Calculated properties

- anatase TiO2 (I41/amd, tetragonal), Co dopant on a Ti site, net spin 4 μB at charge -1 and 3 μB at charge -2: DD-r2SCAN (remark: such values missed their lab check) vertical emission energy for radiative electron capture at charge state -1 0.61 eV, vertical defect-to-conduction-band transition energy, initial charge -2 2.32 eV
- gaseous GaMe2(CH2tBu), name: dimethyl(neopentyl)gallium: binary-encounter-Bethe (BEB) theory on G0W0 levels//ωB97X-D3(BJ) (remark: not checked against measurements) total ionisation cross section σ_ion for 10 eV electrons 0.147 Å², total ionisation cross section σ_ion for 12 eV electrons 0.817 Å², total ionisation cross section σ_ion for 15 eV electrons 3.32 Å², total ionisation cross section σ_ion for 20 eV electrons 9.11 Å², total ionisation cross section σ_ion for 30 eV electrons 17.2 Å², total ionisation cross section σ_ion for 50 eV electrons 23.6 Å²
- zinc-blende SiGe (F-43m, cubic), Ta dopant on a Si site, an ordered alloy, charge -1, spin 1, about Td symmetry, nucleus: Ta with 4 Ge at 2.52 Å, part of the defect and with the most spin: hybrid DFT (HSE06) (remark: transition-metal guests' couplings missed their lab check; much of the isotropic part may be the PAW potential's error; the PAW potential made test molecules' isotropic parts too large; the orbital term is left out, and may be large; the isotropic part lacks core polarization; in a test radical the isotropic part was over 25% off the all-electron value) isotropic hyperfine coupling constant of ¹⁸¹Ta -105 MHz
- diamond cubic Si, complex formed by substitutional Pt and Li at an interstitial site, charge 0, spin 1/2, about C1 symmetry, nucleus: Si with 1 Pt at 2.34 Å, 3 Si at 2.37 to 2.38 Å and 1 Li at 2.66 Å, 2.34 Å from the atom with the most spin: r2SCAN on HSE06 geometries (remark: the ground state is unsure; rough, as it's sensitive to the k-mesh; the isotropic part lacks core polarization) isotropic part of the ²⁹Si hyperfine tensor 28.6 MHz, b(²⁹Si) (A∥ = a + 2b) 1.71 MHz
- α-quartz SiO2, complex formed by an Al dopant on a Si site and a Sn dopant on a Si site, charge +1, spin 1, about C1 symmetry, nucleus: O with 1 Al at 1.81 Å and 1 Sn at 2.05 Å, with the most spin: hybrid DFT (HSE06) (remark: HSE06, which gave the structure, may spread the hole too far) p-orbital spin population in the atom's PAW sphere 0.700 electrons
- β-Ga2O3 (C2/m, monoclinic), complex formed by a C dopant on an O site and a Si dopant on a Ga site, charge 0, at a 3-fold site of O and a 4-fold site of Ga, C1 symmetry, local vibrational mode: the 2nd highest of 4: DFT (r2SCAN) (remark: its lab check passed, but had no case like this; may lie within the host's longitudinal optical band) Δω_harm (²⁸Si→³⁰Si at defect Si) -8.6 cm⁻¹
- amorphous In-Ga mixed oxide with a molar In-to-Ga ratio of 1:5, Ga atom (bonded to 4 O at 1.84 to 1.91 Å) (the lower in coupling of 2 such), defect-free, quenched sample 8: r2SCAN with semicore states (remark: such values missed their lab check; a learned potential made the glass) ⁷¹Ga QCC (C_Q) -19.7 MHz
- F in-diffusion at Si-terminated PtSi(011), axes b < a < c, the most weakly bound atom of an adsorbed layer of 5.1 F atoms/nm² (4 per cell), with the others left on the surface, from its most stable site up to 2.37 Å deep to that 2.37 to 4.73 Å deep: BEEF-vdW on rescaled rev-vdW-DF2 geometries (remark: not checked against measurements) overall energy barrier without zero-point correction 1.87 eV